{"formula": "double perovskite IrLuO6Sr2", "case": "(010)-oriented surface, top layer O, then O", "xc": "DFT (r2SCAN)", "outer atoms move out from slab middle (O) [Å]": -0.26}
{"formula": "BaO3Pt", "sg": "P6_3mc", "case": "(10-10)-oriented surface, top layer Ba, then O, from the bulk band edges", "xc": "DFT (r2SCAN)", "electron affinity [eV]": 1.3}
{"formula": "BPt3", "sg": "Imm2", "case": "(010)-oriented surface, top layer Pt, then PtB", "xc": "DFT (r2SCAN)", "surface energy [J/m²]": 1.6}
{"formula": "orthorhombic Ni2Si", "case": "(001)-oriented surface, top layer Ni, then Si", "xc": "DFT (r2SCAN)", "outer atoms move out from slab middle (Ni) [Å]": -0.15}
{"formula": "H6NaRuY", "sg": "F-43m", "case": "missing Y atom", "xc": "r2SCAN with HSE06 band edges", "remark": "further charges may be stable", "unpaired electrons (charge +3)": 0.00, "unpaired electrons (charge +2)": 1, "unpaired electrons (charge +1)": 0.00, "unpaired electrons (charge 0)": 1, "unpaired electrons (charge -1)": 0.00, "unpaired electrons (charge -3)": 0.00}
{"formula": "Al2La5Ru3", "sg": "I2_13", "case": "Ge in dilute solid solution", "xc": "DFT (r2SCAN)", "remark": "it replaces Al", "heat of solution at saturation [eV]": 0.27, "change of volume [Å³ per solute atom]": -2.9}
{"formula": "Ho6Ni2Sn", "sg": "Immm", "case": "(100)-oriented surface, top layer Ho, then Ho and Ho2Ni2Sn", "xc": "DFT (r2SCAN)", "work function [eV]": 2.9}
{"formula": "As2Ge2Se5", "sg": "P-3m1", "case": "missing Se atom, 2d (1/3, 2/3, z) with z = 0.41, growth limit where the defect's ΔH_f is lowest", "xc": "r2SCAN+rVV10 with HSE06 band edges", "remark": "further charges may be stable; By its imaginary polar vibration the perfect crystal would distort at 0 K, and these numbers are for the undistorted form", "formation energy with Fermi level in mid gap [eV]": 0.54}